1. La₃Te₂S (space group I4/mmm): WC volume per atom 30.1 Å^3/atom